Calculated properties

## Pca2_1 ZrO2 (110) slab in vacuum (8 cation layers), polar axis c, with 2 H2O taken up on each face per 37 Å² cell
PBEsol on r2SCAN+rVV10 geometries results
remark: the same calculation in r2SCAN+rVV10 missed its lab check
surface energy per unit area (mean of both faces, relative to the crystal and free H2O at 0 K): 0.07 J m⁻²
binding energy per adsorbed H2O relative to the pristine film (negative for favorable binding): -1.689 eV

## a free-standing (100) film of 8 cation layers cut from polar orthorhombic (Pca21) HfO2, polar axis c, with 2 H2O taken up on each face per 25 Å² cell
HSE06 on r2SCAN+rVV10 geometries results
remark: the same calculation in r2SCAN+rVV10 missed its lab check
surface energy per unit area (mean of both faces, relative to the crystal and free H2O at 0 K): 0.02 J m⁻²
binding energy per adsorbed H2O relative to the pristine film (negative for favorable binding): -1.194 eV

## free-standing (-101) slab of monoclinic (P21/c) Hf0.5Zr0.5O2 with 5 cation layers, Hf and Zr in alternate planes, bare
r2SCAN+rVV10 results
remark: not checked against measurements
surface energy per unit area (mean of both faces): 1.76 J m⁻²
total energy relative to the bulk m-phase (P21/c): 768.4 meV per cation
absolute vacuum-level difference between the two surfaces: 0.05 eV